Computed values

rVV10 gives a nanosheet of B₇N₄P₃ (space group No. 8) (layer number N = 1) a CBM depth below vacuum of 3.09 eV.